Computed values

r²SCAN+rVV10 predicts that the band of the Si-O stretch of OH bonded to Hf and Si (mixed with the torsion of OH bonded to Si; 2 modes per cell) at the reacting site before the step Hf-O-H* + Ti(OMe)4 → Hf-O-Ti(OMe)3* + MeOH (earlier: HfCl4 binds at O-H and loses Cl as HCl, then H2O replaces the grafted group's Cl with OH, releasing HCl (three times)) on hydroxylated (101) face of α-cristobalite SiO2 with 4.9 OH nm⁻² present as single silanols (1.6 nm² cell) (remark: such values missed their lab check in r2SCAN+rVV10) has a lowest harmonic frequency in the band of 839 1/cm, a position of the band's highest-lying mode in the harmonic approximation of 857 1/cm, a harmonic infrared absorption frequency for surface-normal polarisation of 856 1/cm and a harmonic vibrational frequency (E ∥ surface) of 842 1/cm.